Simulation summary

LaPt3Al2 [P6/mmm] / DFT (r2SCAN) / ΔE$_{f}$ -1.2 eV atom⁻¹
intermetallic Sr$_{3}$LaAl$_{8}$ [No. 51] / BEEF-vdW / mass density 3.45 g/cm^3 / decomposition energy ΔE$_{d}$ (compound minus competing phases) 21 meV/atom / DOS(E$_{F}$) 0.53 per eV per atom
Ag$_{12}$PbHg$_{6}$Ge$_{5}$S$_{24}$ [No. 1] / r2SCANh / V/N 23 Å^3/atom
intermetallic Nb$_{2}$ZnAl$_{7}$ [No. 38], (001) slab, slab: large / RPBE / RPBE-calculated hydrogen adsorption energy ΔE_H* -0.10 eV / RPBE-calculated nitrogen adsorption energy ΔE_N* -1.18 eV / RPBE adsorption energy difference E$_{ads}$(H) − E$_{ads}$(N) 1.08 eV